{"compound": "triclinic HfZr3N4", "space_group": "P-1", "system": "selenium substitutional on nitrogen (site 5 of 5), substitution level 1/16", "method": "r2SCAN", "density of states within about 0.4 eV of the Fermi energy [states/eV per atom]": 0.316}
{"compound": "PtBi2", "space_group": "P31m", "method": "r2SCAN", "density of states within about 0.4 eV of the Fermi energy [states/eV per atom]": 0.389}
{"compound": "rutile VO2", "space_group": "P42/mnm", "system": "neutral missing vanadium atom, 24-atom supercell", "method": "PBE", "density of states within about 0.4 eV of the Fermi energy [states/eV per atom]": 0.301, "spin polarisation near the Fermi level [%]": 64.86, "net spin magnetization integrated over the cell [Bohr magnetons]": 2.979, "maximum local spin moment [Bohr magnetons]": 0.838}
{"compound": "rhombohedral CrCo3Si4", "space_group": "R3", "system": "neutral missing silicon atom (next to 6 Co, 1 Cr and 6 Si), 32-atom supercell", "method": "r2SCAN", "density of states within about 0.4 eV of the Fermi energy [states/eV per atom]": 0.465, "spin polarisation near the Fermi level [%]": -33.01, "maximum local spin moment [Bohr magnetons]": 2.249}
{"compound": "monoclinic WSnTe3Se", "space_group": "C2/m", "method": "optB88-vdW", "density of states within about 0.4 eV of the Fermi energy [states/eV per atom]": 0.549}
{"compound": "rhombohedral PbGeCSi", "space_group": "R3m", "system": "nitrogen substitutional on carbon, doped with 25% nitrogen", "method": "PBEsol", "density of states within about 0.4 eV of the Fermi energy [states/eV per atom]": 0.172}
{"compound": "Hf2Zr2CN3", "space_group": "Imm2", "method": "PBE", "density of states within about 0.4 eV of the Fermi energy [states/eV per atom]": 0.246}
{"compound": "cubic HfZr3C4", "space_group": "Pm-3m", "system": "vanadium substitutional on zirconium, substitution level 1/12", "method": "PBE", "density of states within about 0.4 eV of the Fermi energy [states/eV per atom]": 0.196}
{"compound": "trigonal YAgMg", "space_group": "P31m", "system": "neutral antisite magnesium on the silver sublattice, 27-atom supercell", "method": "PBEsol", "density of states within about 0.4 eV of the Fermi energy [states/eV per atom]": 0.867}
{"compound": "CuPt-ordered In2AsSb", "system": "selenium substitutional on antimony, substitution level 1/7", "method": "r2SCAN", "density of states within about 0.4 eV of the Fermi energy [states/eV per atom]": 0.141}
{"compound": "monoclinic Ta2NbC3", "space_group": "C2/m", "system": "phosphorus substitutional on carbon (site 2 of 2), substitution level 1/15", "method": "r2SCAN+SOC", "density of states within about 0.4 eV of the Fermi energy [states/eV per atom]": 0.329}
{"compound": "C15 ZrFe2", "space_group": "Fd-3m", "system": "neutral Fe vacancy, 24-atom cell", "method": "PBE", "density of states within about 0.4 eV of the Fermi energy [states/eV per atom]": 0.998, "spin polarisation near the Fermi level [%]": -13.82, "maximum local spin moment [Bohr magnetons]": 1.684}
{"compound": "trigonal GeSSe", "space_group": "P3m1", "method": "LDA", "density of states within about 0.4 eV of the Fermi energy [states/eV per atom]": 0.229}
{"compound": "hexagonal ZrTiInC", "space_group": "P-6m2", "system": "neutral interstitial titanium, 32-atom supercell", "method": "PBE", "density of states within about 0.4 eV of the Fermi energy [states/eV per atom]": 0.474}
{"compound": "HfTiSe2Te2", "space_group": "P3m1", "method": "r2SCAN+rVV10", "density of states within about 0.4 eV of the Fermi energy [states/eV per atom]": 0.246}
{"compound": "cubic Ru3Sb", "space_group": "Pm-3m", "system": "neutral antisite ruthenium on the antimony sublattice, 32-atom supercell", "method": "PBEsol", "density of states within about 0.4 eV of the Fermi energy [states/eV per atom]": 1.344}